Computed values

## amorphous InGaZnO4, O atom (neighbours Ga at 1.85 Å (which has 4 O), Ga at 1.90 Å (4 O), In at 2.20 Å (4 O); 2.97 Å from the defect) at an O vacancy (charge +1; the missing O was bonded to 1 In and 3 Zn; nearest metals Zn at 1.9 Å, Zn at 2.0 Å, In at 2.2 Å, Zn at 2.4 Å and Ga at 3.4 Å)
HSE06 on r²SCAN geometries results
remark: not checked against measurements; a learned potential made the glass; it may ionize in a larger cell; this form is never the stable one in HSE06
isotropic hyperfine interaction constant of the ¹⁷O nucleus: -119 MHz
oxygen-17 principal hyperfine parameter A of smallest magnitude: -107 MHz
¹⁷O hyperfine coupling Ayy (intermediate-magnitude principal value): -108 MHz
¹⁷O hyperfine principal value (largest in magnitude): -141 MHz